r2SCAN+U run on perovskite CaFeO3 [Pnma] finished: energy of formation = -2.23 eV per atom